Calculated properties

According to r²SCAN, Al2PAs (R-3m) (biaxial ε_∥ = -1%, (0001) plane) has a D(E) averaged from about 0.2 eV below to about 0.2 eV above E_F of 0.262 states/eV per atom and a mean magnitude of the group velocity on the Fermi surface of 7.497 10⁵ m/s.